Calculations on the dissociation of adsorbed MoO(OH)I₂ into adsorbed MoO₂I₂ and H on Mo(321) with harmonic transition-state theory on optB88-vdW//rev-vdW-DF2 (remark: the same calculation in rev-vdW-DF2 missed its lab check on barriers; a bond is so stretched that an adsorbate may be little more than its pieces; the barrier may be far too high, as the path may not begin at the reactant's lowest pose) yield a log10 of the forward rate coefficient in s⁻¹ at 200 °C of 5.4, a log10 of the forward rate coefficient in s⁻¹ at 300 °C of 6.8 and a log10 of the forward rate coefficient in s⁻¹ at 400 °C of 7.7. With harmonic transition-state theory on RPBE//rev-vdW-DF2, we obtain for the reaction Ta(NH3)F* → TaF* + NH3* on N-terminated ε-TaN(10-11) (remark: the barrier may be too low, as DFT didn't follow the whole path; the saddle is mainly another motion than the bond's breaking) a log10 of the forward rate coefficient in s⁻¹ at 200 °C of 8.3, a log10 of the forward rate coefficient in s⁻¹ at 300 °C of 9.1, a log10 of the forward rate coefficient in s⁻¹ at 400 °C of 9.6 and a 300 °C reverse rate constant per site at unit coverages, log10(k/s⁻¹) of 5.4. With harmonic transition-state theory on r2SCAN+rVV10//rev-vdW-DF2, we obtain for the dissociation of adsorbed CH₂CHCH into adsorbed CH₂CCH and H on Cu(111) (remark: the same calculation in rev-vdW-DF2 missed its lab check on barriers) a log10 of the forward rate coefficient in s⁻¹ at 200 °C of 1.6, a log10 of the forward rate coefficient in s⁻¹ at 300 °C of 3.7, a log10 of the forward rate coefficient in s⁻¹ at 400 °C of 5.2 and a 300 °C reverse rate constant per site at unit coverages, log10(k/s⁻¹) of 4.6. Calculations on the dissociation of adsorbed CH₃CCH into adsorbed CH₃CC and H on Ni(111) with harmonic transition-state theory on r2SCAN+rVV10//rev-vdW-DF2 (remark: the same calculation in rev-vdW-DF2 missed its lab check on barriers) yield a log10 of the forward rate coefficient in s⁻¹ at 200 °C of 3.6, a log10 of the forward rate coefficient in s⁻¹ at 300 °C of 5.4, a log10 of the forward rate coefficient in s⁻¹ at 400 °C of 6.7, a 300 °C reverse rate constant per site at unit coverages, log10(k/s⁻¹) of 6.7 and a base-10 logarithm of the reactive sticking coefficient at 300 °C of 0.0. With harmonic transition-state theory on rev-vdW-DF2, we obtain for the splitting of adsorbed C₂H₂ into adsorbed CHC and one hydrogen adatom on the Al-terminated (001) face of theta-phase CuAl₂ precovered with oxygen at an areal density of 13.7 atoms/nm² (periodic surface cell of 1.46 square nanometres) (remark: this method missed its lab check on clean surfaces' barriers; the surface itself rearranges; the layer rearranges into a lower form than its reference; an adsorbed state may be short-lived; the layer has a lower arrangement that the search missed; counts from the reactant's rearranged layer; may include a further rebuilding of the surface) a log10 of the forward rate coefficient in s⁻¹ at 200 °C of -6.9, a log10 of the forward rate coefficient in s⁻¹ at 300 °C of -3.3 and a log10 of the forward rate coefficient in s⁻¹ at 400 °C of -0.8. Calculations on Al(CH₃)₂(ads) → Al(CH₃)(ads) + CH₃(ads) on Rh(211) with harmonic transition-state theory on r2SCAN+rVV10//rev-vdW-DF2 (remark: the same calculation in rev-vdW-DF2 missed its lab check on barriers; the slab's lower magnetic state isn't used) yield a log10 of the forward rate coefficient in s⁻¹ at 200 °C of 12.3, a log10 of the forward rate coefficient in s⁻¹ at 300 °C of 12.4, a log10 of the forward rate coefficient in s⁻¹ at 400 °C of 12.5 and a 300 °C reverse rate constant per site at unit coverages, log10(k/s⁻¹) of 5.6. Calculations on the reaction Rh(Me-amd)* → Rh(CH3NC(CH3)NCH2)* + H* on Al/Rh-terminated RhAl(110) (Me-amd: N,N'-dimethylacetamidinate) with harmonic transition-state theory on r2SCAN+rVV10//rev-vdW-DF2 (remark: the same calculation in rev-vdW-DF2 missed its lab check on barriers; the barrier may be too low, as DFT didn't follow the whole path) yield a log10 of the forward rate coefficient in s⁻¹ at 200 °C of 7.5, a log10 of the forward rate coefficient in s⁻¹ at 300 °C of 8.6, a log10 of the forward rate coefficient in s⁻¹ at 400 °C of 9.4 and a 300 °C reverse rate constant per site at unit coverages, log10(k/s⁻¹) of 5.0. With harmonic transition-state theory on rev-vdW-DF2, we obtain for the reaction Co(CO)2* → Co(CO)* + CO* on Co(0001) (remark: this method missed its lab check on barriers) a log10 of the forward rate coefficient in s⁻¹ at 200 °C of 10.3, a log10 of the forward rate coefficient in s⁻¹ at 300 °C of 10.8, a log10 of the forward rate coefficient in s⁻¹ at 400 °C of 11.2 and a 300 °C reverse rate constant per site at unit coverages, log10(k/s⁻¹) of 11.6. With harmonic transition-state theory on r2SCAN+rVV10//rev-vdW-DF2, we obtain for the reaction SiHF* → SiH* + F* on Si-terminated CoSi2(111) (remark: the same calculation in rev-vdW-DF2 missed its lab check on barriers) a log10 of the forward rate coefficient in s⁻¹ at 200 °C of 1.5, a log10 of the forward rate coefficient in s⁻¹ at 300 °C of 3.5, a log10 of the forward rate coefficient in s⁻¹ at 400 °C of 4.8 and a 300 °C reverse rate constant per site at unit coverages, log10(k/s⁻¹) of 3.9. With harmonic transition-state theory on rev-vdW-DF2, we obtain for the reaction cyclo[CH(SiI3)CHCHCHCH]* → cyclo[CH(SiI2)CHCHCHCH]* + I* on Si-terminated hexagonal MoSi2(10-11) (remark: this method missed its lab check on barriers) a log10 of the forward rate coefficient in s⁻¹ at 200 °C of 6.7, a log10 of the forward rate coefficient in s⁻¹ at 300 °C of 7.7, a log10 of the forward rate coefficient in s⁻¹ at 400 °C of 8.5 and a base-10 logarithm of the reactive sticking coefficient at 300 °C of 0.0. Calculations on SiFN(CH₃)₂(ads) → SiN(CH₃)₂(ads) + F(ads) on Si-terminated C54-phase TiSi₂(111) with harmonic transition-state theory on RPBE//rev-vdW-DF2 yield a log10 of the forward rate coefficient in s⁻¹ at 200 °C of 7.1, a log10 of the forward rate coefficient in s⁻¹ at 300 °C of 8.3, a log10 of the forward rate coefficient in s⁻¹ at 400 °C of 9.2 and a 300 °C reverse rate constant per site at unit coverages, log10(k/s⁻¹) of 9.4. Calculations on the dissociation of adsorbed CH₃CH to adsorbed CH₃C and H on Sc/Si-terminated ScSi(010) (unit cell with c < a < b) with harmonic transition-state theory on r2SCAN+rVV10//rev-vdW-DF2 (remark: the same calculation in rev-vdW-DF2 missed its lab check on barriers) yield a log10 of the forward rate coefficient in s⁻¹ at 200 °C of 4.2, a log10 of the forward rate coefficient in s⁻¹ at 300 °C of 5.7, a log10 of the forward rate coefficient in s⁻¹ at 400 °C of 6.7 and a 300 °C reverse rate constant per site at unit coverages, log10(k/s⁻¹) of 3.0. With harmonic transition-state theory on optB88-vdW//rev-vdW-DF2, we obtain for the reaction Ni(CO)* → Ni* + CO* on Ni/Si-terminated NiSi(111) precovered with 13.0 Si per nm² (periodic surface cell of 1.16 square nanometres) (remark: the same calculation in rev-vdW-DF2 missed its lab check on clean surfaces' barriers; only an estimate, as no saddle converged) a log10 of the forward rate coefficient in s⁻¹ at 200 °C of -4.0, a log10 of the forward rate coefficient in s⁻¹ at 300 °C of -1.1, a log10 of the forward rate coefficient in s⁻¹ at 400 °C of 0.8 and a 300 °C reverse rate constant per site at unit coverages, log10(k/s⁻¹) of 8.1. Calculations on the reaction CH2OH* → CHOH* + H* on Si-terminated Mo5Si3(110) with harmonic transition-state theory on rev-vdW-DF2 (remark: this method missed its lab check on barriers; the barrier may be too low, as DFT didn't follow the whole path) yield a log10 of the forward rate coefficient in s⁻¹ at 200 °C of 7.7, a log10 of the forward rate coefficient in s⁻¹ at 300 °C of 8.7, a log10 of the forward rate coefficient in s⁻¹ at 400 °C of 9.4 and a 300 °C reverse rate constant per site at unit coverages, log10(k/s⁻¹) of 7.9. With harmonic transition-state theory on RPBE//rev-vdW-DF2, we obtain for the reaction CH3NCH* → CH3NC* + H* on Al-terminated RuAl(100) a log10 of the forward rate coefficient in s⁻¹ at 200 °C of 0.9, a log10 of the forward rate coefficient in s⁻¹ at 300 °C of 3.0, a log10 of the forward rate coefficient in s⁻¹ at 400 °C of 4.4 and a 300 °C reverse rate constant per site at unit coverages, log10(k/s⁻¹) of 9.8. Calculations on CH₃CH(O)CH₂N(CH₂)CH₂* → CH₃CH(O)CH₂NCH₂* + CH₂* over Ni-terminated δ-Ni₂Si (100) (b < a < c) with harmonic transition-state theory on RPBE//rev-vdW-DF2 yield a log10 of the forward rate coefficient in s⁻¹ at 200 °C of -0.3, a log10 of the forward rate coefficient in s⁻¹ at 300 °C of 2.1, a log10 of the forward rate coefficient in s⁻¹ at 400 °C of 3.8 and a 300 °C reverse rate constant per site at unit coverages, log10(k/s⁻¹) of 0.6.